r2SCAN+rVV10 gives a Cl atom (in BCl2; bonded to B, and to 2 W of the surface) of the adsorbed product of the step BCl3 → BCl2* + Cl* on pristine tungsten (110) substrate (surface coverage 0.88 nm⁻²) (remark: the product may have lower forms) a bond length d(Cl-B) of 1.93 Å, a shortest Cl–W_surf bond distance of 2.57 Å, a max. Cl-W bond length (adsorbate-substrate) of 2.69 Å and a vertical position with respect to the top non-H surface atom prior to adsorption of 2.3 Å.